DFT results

* thermally activated ALD of Ir on the (211) face of iridium by dosing bis(ethene)(cyclopentadienyl)iridium and then H2, doses: 10 Pa for 2 s then 100 Pa for 10 s, with 5 s purges: a mean-field microkinetic model on optB88-vdW//rev-vdW-DF2 (worse than guessing on published processes) (remark: this model missed its lab check; every site acts as a step edge in the model; the precursor already loosens a ligand as it lands; the model has no sink for the precursor's carbon, so any that stays limits growth; self-limited growth) net GPC (Ir, 200 °C) 0.35 atoms/nm², net GPC (Ir, 300 °C) 7.0 atoms/nm², net GPC (Ir, 400 °C) 3.1 atoms/nm²